{"formula": "a-Si2Ta2O9 in contact with Si", "xc": "r²SCAN", "remark": "a learned potential made the glass; this method failed its lab check", "density of the dielectric [g/cc]": 4.570, "optical dielectric constant of the insulator": 2.940}
{"formula": "a-Mg0.7Tb0.3O1.15 in contact with GaN", "xc": "r²SCAN", "remark": "a learned potential made the glass", "density of the dielectric [g/cc]": 4.920, "optical dielectric constant of the insulator": 3.271}
{"formula": "amorphous Tb0.6In0.4O1.5 on monolayer WSe2", "xc": "r²SCAN", "remark": "a learned potential made the glass; this method failed its lab check", "density of the dielectric [g/cc]": 7.404, "optical dielectric constant of the insulator": 3.970}
{"formula": "a-Ge0.9Ga0.1O1.95 in contact with WSe2 monolayer", "xc": "r²SCAN", "remark": "a learned potential made the glass; this method failed its lab check", "density of the dielectric [g/cc]": 3.535, "optical dielectric constant of the insulator": 2.541}
{"formula": "a-La0.7Mg0.3O1.35 in contact with GaN", "xc": "r²SCAN", "remark": "a learned potential made the glass", "density of the dielectric [g/cc]": 5.344, "optical dielectric constant of the insulator": 3.833}
{"formula": "a-HfO1.71N0.19 in contact with GaSb", "xc": "r²SCAN", "remark": "a learned potential made the glass; this method failed its lab check", "density of the dielectric [g/cc]": 9.211, "optical dielectric constant of the insulator": 4.431}
{"formula": "a-Si0.8Hf0.2O1.71N0.19 in contact with 4H-SiC", "xc": "r²SCAN", "remark": "a learned potential made the glass", "density of the dielectric [g/cc]": 3.435, "optical dielectric constant of the insulator": 2.557}
{"formula": "amorphous Mg0.5Zr0.5O0.91N0.39 on GaN", "xc": "r²SCAN", "remark": "a learned potential made the glass", "density of the dielectric [g/cc]": 4.284, "optical dielectric constant of the insulator": 4.499}
{"formula": "a-Ba0.5Zn0.5O0.73N0.18 in contact with GaN", "xc": "r²SCAN", "remark": "a learned potential made the glass", "density of the dielectric [g/cc]": 5.147, "optical dielectric constant of the insulator": 3.991}
{"formula": "a-Al0.6B0.4O1.5 in contact with GaN", "xc": "r²SCAN", "remark": "a learned potential made the glass", "density of the dielectric [g/cc]": 2.361, "optical dielectric constant of the insulator": 2.344}
{"formula": "amorphous Al2Hf2O7 on Ge", "xc": "r²SCAN", "remark": "a learned potential made the glass; this method failed its lab check", "density of the dielectric [g/cc]": 6.537, "optical dielectric constant of the insulator": 3.517}
{"formula": "a-Sr0.6La0.4O0.87N0.22 in contact with GaN", "xc": "r²SCAN", "remark": "a learned potential made the glass", "density of the dielectric [g/cc]": 4.914, "optical dielectric constant of the insulator": 4.125}
{"formula": "a-Ga0.7Al0.3O1.5 in contact with Si", "xc": "r²SCAN", "remark": "a learned potential made the glass; this method failed its lab check", "density of the dielectric [g/cc]": 4.323, "optical dielectric constant of the insulator": 3.113}
{"formula": "amorphous Si0.6Sc0.4O1.8 on GaN", "xc": "r²SCAN", "remark": "a learned potential made the glass", "density of the dielectric [g/cc]": 2.682, "optical dielectric constant of the insulator": 2.716}
{"formula": "a-Er2Si2O7 in contact with GaN", "xc": "r²SCAN", "remark": "a learned potential made the glass", "density of the dielectric [g/cc]": 5.603, "optical dielectric constant of the insulator": 2.961}
{"formula": "a-Ti0.6Hf0.4O2 in contact with Si", "xc": "r²SCAN", "remark": "a learned potential made the glass; this method failed its lab check", "density of the dielectric [g/cc]": 5.607, "optical dielectric constant of the insulator": 4.509}